Calculated properties

| Crystal | Case | Functional | Calculated thin-slab band gap including surface states before the reaction [eV] | Vacuum-aligned highest occupied eigenvalue of the initial slab [eV] | Energy of the slab's lowest unoccupied state relative to the vacuum level before reaction [eV] | Calculated thin-slab E_g at the TS including surface states [eV] | Calculated thin-slab band gap including surface states after the reaction and removal of any gaseous product [eV] | Highest occupied level of the slab relative to the vacuum level after the reaction and removal of any gaseous product [eV] |
|---|---|---|---|---|---|---|---|---|
| (101)-oriented alpha-cristobalite SiO₂ with a silanol number of 4.9 OH/nm2 (all single silanols) | reaction O-Zr(C5H5)(OH)2* + H2O → O-Zr(OH)3* + CpH (co-reactant's ligand exchange; following O-H* + ZrCp(NMe2)3 → O-Zr(C5H5)(NMe2)2* + HNMe2 and then O-Zr(C5H5)(NMe2)2* + H2O → O-Zr(C5H5)(NMe2)(OH)* + HNMe2 and then O-Zr(C5H5)(NMe2)(OH)* + H2O → O-Zr(C5H5)(OH)2* + HNMe2; the grafted Zr is bonded to one O of the surface), 1.63 nm² cell | HSE06-D3(BJ)//r2SCAN+rVV10 | 5.79 | -7.05 | -1.26 | 4.98 | 7.09 | -8.52 |